DFT results

- InGaZnO<sub>4</sub> quenched into the amorphous state at 270 K ps⁻¹, O atom (bonded to 1 In and 2 Ga; 3.51 Å from the defect) at an O vacancy holding one H (charge -1; as H on metal; the missing O was bonded to 1 In, 1 Ga and 1 Zn; nearest metals Zn at 1.5 Å, Ga at 2.0 Å, In at 2.8 Å, In at 3.2 Å and Ga at 3.3 Å): HSE06 on r²SCAN geometries (remark: such values missed their lab check; a learned potential made the glass; it may ionize in a larger cell; metals trap two of the electrons, and in HSE06 such forms are almost never as stable as charge +1) ¹⁷O quadrupolar coupling constant C_Q 5.53 MHz